{"formula": "Mo6TlB6", "sg": "P-4m2", "xc": "r²SCAN", "incompressibility [GPa]": 194}
{"formula": "Al2 As4 Be1 Ge1", "sg": "I-4, No. 82", "xc": "r²SCAN+rVV10", "incompressibility [GPa]": 78}
{"formula": "Bi4 Hf1 O24 Pb1 Sr10", "sg": "P-1, No. 2", "xc": "r²SCAN", "incompressibility [GPa]": 116}
{"formula": "Os1 Rh3 W2", "sg": "Pmn21, No. 31", "xc": "r²SCAN", "incompressibility [GPa]": 328}